{"compound": "K2NaSc9In6Se18", "space_group": "No. 63", "method": "r2SCAN meta-GGA", "E_form [eV per atom]": -1.52}